{"compound": "CdZn3Se2Te2", "space_group": "R3m", "system": "(11-20) surface plane, thickness t = 8.4 Å", "method": "HSE06", "specific surface energy [J m⁻²]": 0.26}
{"compound": "Mg2SnSiP4", "space_group": "I-4", "system": "Bi-for-Sn substitution, site fraction 1/8", "method": "r2SCAN", "cell spin magnetic moment [μ_B]": 1, "largest on-site spin moment [μ_B]": 0.117}
{"compound": "Ti5CN4", "space_group": "I4/mmm", "system": "(001) surface plane, thickness t = 10.6 Å", "method": "HSE12s", "theoretical VBM–CBM gap [eV]": 0.00}
{"compound": "hcp Al", "space_group": "P63/mmc", "system": "Ge substituting for Al, 1.39% Ge", "method": "MS-B86bl", "remark": "doubtful", "electronic DOS in a window of about ±0.4 eV centered on the Fermi energy [states/eV per atom]": 0.472}